First-principles data

YPt3B in P4mm | r2SCAN meta-GGA | colour CIELAB (L*): 83 | colour CIELAB (a*): 2 | colour CIELAB (b*): 2 | colour CIELAB (C*): 3
Mg12In3Bi in #123 | r2SCAN meta-GGA | colour CIELAB (L*): 91 | colour CIELAB (a*): 1 | colour CIELAB (b*): 0.00 | colour CIELAB (C*): 1
Ba3Zn2In3 in Cmcm | r2SCAN meta-GGA | colour CIELAB (L*): 77 | colour CIELAB (a*): 1 | colour CIELAB (b*): -1 | colour CIELAB (C*): 2
HfAu4Al2 in #166 | r2SCAN meta-GGA | colour CIELAB (L*): 78 | colour CIELAB (a*): 3 | colour CIELAB (b*): 5 | colour CIELAB (C*): 6
TiGa2 in Cmmm | r2SCAN meta-GGA | colour CIELAB (L*): 78 | colour CIELAB (a*): -3 | colour CIELAB (b*): 4 | colour CIELAB (C*): 5
Nb2PdGa in P4/mmm | r2SCAN meta-GGA | colour CIELAB (L*): 80 | colour CIELAB (a*): 4 | colour CIELAB (b*): 3 | colour CIELAB (C*): 5
YAsSe in #139 | r2SCAN meta-GGA | colour CIELAB (L*): 67 | colour CIELAB (a*): 14 | colour CIELAB (b*): 20 | colour CIELAB (C*): 24
Ca2Ir3As4 in #69 | r2SCAN meta-GGA | colour CIELAB (L*): 74 | colour CIELAB (a*): 0.00 | colour CIELAB (b*): -2 | colour CIELAB (C*): 2
CaAgSn3 in Cmmm | r2SCAN meta-GGA | colour CIELAB (L*): 83 | colour CIELAB (a*): 1 | colour CIELAB (b*): 4 | colour CIELAB (C*): 4
La6Sn3O2 in #139 | r2SCAN meta-GGA | colour CIELAB (L*): 69 | colour CIELAB (a*): 4 | colour CIELAB (b*): -3 | colour CIELAB (C*): 5
SrScPt in P4/nmm | r2SCAN meta-GGA | colour CIELAB (L*): 76 | colour CIELAB (a*): 6 | colour CIELAB (b*): 16 | colour CIELAB (C*): 17
NbNi5Zn2 in #139 | r2SCAN meta-GGA | colour CIELAB (L*): 84 | colour CIELAB (a*): 3 | colour CIELAB (b*): 1 | colour CIELAB (C*): 3
V2Ga5 in P4/mbm | r2SCAN meta-GGA | colour CIELAB (L*): 80 | colour CIELAB (a*): 0.00 | colour CIELAB (b*): 4 | colour CIELAB (C*): 4
Sn5GeSe6 in #12 | r2SCAN+rVV10 | colour CIELAB (L*): 85 | colour CIELAB (a*): -3 | colour CIELAB (b*): -2 | colour CIELAB (C*): 3
NbWCrMn in #216 | r2SCAN meta-GGA | colour CIELAB (L*): 83 | colour CIELAB (a*): 1 | colour CIELAB (b*): 2 | colour CIELAB (C*): 2
La2Ni4CuB4 in #12 | r2SCAN meta-GGA | colour CIELAB (L*): 75 | colour CIELAB (a*): 2 | colour CIELAB (b*): 2 | colour CIELAB (C*): 3